Computed values

r2SCAN run on tetragonal ZnAlSn [P4/nmm, No. 129] finished: first-neighbor distance r(Zn–Al) = 2.67 Å, first-neighbor distance r(Zn–Sn) = 2.78 Å
r2SCAN+rVV10 run on monoclinic Ga₂ZrBr₆ [P2₁/c, No. 14] finished: hole mass 16° off the a-axis = 0.97 m₀, hole effective mass along [010] = 3.2 m₀, mh at 16° to the (001) plane normal = 3.2 m₀